Task: estimate the PBEsol result for SnTaTiHf (space group #99).
Answer: elastic stiffness c13 103.2 GPa, elastic stiffness c33 191.9 GPa, elastic stiffness c44 85.39 GPa, free-carrier plasma energy averaged over all directions 3.789 eV, in-plane Drude plasma frequency 3.879 eV and intraband plasma frequency ω$_{p}$ (E ∥ c) 3.604 eV

Task: estimate the rVV10 result for AlSiSe (space group #166).
Answer: elastic stiffness c13 14.44 GPa, elastic stiffness c33 49.10 GPa, elastic stiffness c44 10.92 GPa and ν$_{VRH}$ 0.263